DFT results

1. MoVS2Se2 (space group P3m1, no. 156), neutral S_Se (next to 3 Mo), 24-atom simulation cell, with respect to the elemental phases: PET-OMat-S (machine-learned potential) (remark: doubtful: it includes the strain energy of another functional's geometry) formation enthalpy -0.42 eV
2. fcc Ca (space group Fm-3m, no. 225), (110) slab, 9.6 Å thick film: PET-OMAD-S (machine-learned potential) surface energy γ 0.50 J m⁻²
3. SrAl2Si2 (space group P-3m1), (11-20) surface, 8.4 Å film: GGA-PBEsol ionization potential 3.67 eV
4. SnGeSiN4 (space group Cc, no. 9): GGA-PBEsol Sn–neighbour distance averaged over the 4 closest atoms 1.997 angstrom
5. calcite CaCO3, neutral Va_C, 40-atom simulation cell, with respect to the elemental phases: r2SCAN+rVV10 (remark: doubtful: it includes the strain energy of another functional's geometry) formation enthalpy 6.99 eV
6. AlB3N4 (space group P-43m, no. 215): PW91 (remark: doubtful: it includes the strain energy of another functional's geometry) mixing energy relative to BN and AlN in the F-43m structure 291.4 meV per atom
7. Ag3In2BiO6 (space group C2/m, no. 12), (010) slab, 5.1 Å thick film: GGA-PBEsol electron affinity (EA) 3.76 eV
8. Ni2Cu5 (space group C2/m, no. 12), (100) slab, 4.1 Å thick film: vdW-DF-C09 WF 4.53 eV
9. Sc2AlN3 (space group Immm), (001) surface, 4.6 Å film: MACE-MPA-0 (machine-learned potential) surface energy γ 2.76 J m⁻²
10. InGa2Bi3 (space group I-4m2): PET-OMat-S (machine-learned potential) elastic tensor component C44 20.87 GPa, Poisson's ratio (Hill) 0.301, longitudinal sound velocity vl (polycrystalline) 2.819 km/s, polycrystalline shear wave velocity 1.504 km/s, Debye temperature from elastic constants 151.6 K
11. In2GaAlP4 (space group I-4), neutral In vacancy (site 1 of 2), 32-atom cell: GGA-PBEsol (remark: doubtful) total magnetic moment per cell 0.183 μ_B, maximum local spin moment 0.019 μ_B
12. SnZrO4, sheet: GGA-PBEsol ionization potential 8.02 eV